Computed values

| crystal | space group | case | method | remark | result |
|---|---|---|---|---|---|
| IrIn2 | Fm-3m | - | N12-SX | - | mean density of states in a window of roughly ±0.2 eV centred on E_F 0.411 states/eV per atom; ⟨v_F⟩ 10.11 10⁵ m/s |
| LaYC4 | Cmmm | - | WC | - | enthalpy of formation -0.17 eV atom⁻¹ |
| ordered In0.5Al0.5P | P-4m2 | at 2 GPa | PBEsol | - | lowest q = 0 optical phonon frequency ν_opt (minus sign if imaginary) 57.10 1/cm |
| YCdIn2 | C2/m | - | MACE-MPA-0 (machine-learned potential) | - | highest zone-center phonon frequency of the computed cell 151.8 1/cm |
| YO2 | C2/m | on the lattice of LuO2 | HSE06 | - | computed lowest direct band-gap energy E_dir 6.054 eV |
| CsCoO2 | P4/nmm | - | HSE06 | not the ground state | mean atomic volume 18.2 Å³/atom |
| Pd2GaSi | P4/mmm | - | PET-OMat-S (machine-learned potential) | - | lowest q = 0 optical phonon frequency ν_opt (minus sign if imaginary) 58.30 1/cm |
| iridium(IV) selenide (IrSe2) | P42/mnm | - | GAM | - | mean density of states in a window of roughly ±0.2 eV centred on E_F 1.228 states/eV per atom |
| Ca2PtZn | Amm2 | - | HSE06 | without LO-TO splitting | highest Γ-point phonon frequency 205 1/cm |
| Sr2GeO4 | Ama2 | -3% biaxial strain in the (010) plane | PBEsol | - | total (electronic + ionic) dielectric constant 11.9 |
| PbSiO4 | I-4 | - | HSE06 | - | computed lowest direct band-gap energy E_dir 4.077 eV |
| Co3Ge | Pm-3m | - | LDA | - | magnetic moment per atom 0.29 Bohr magnetons per atom |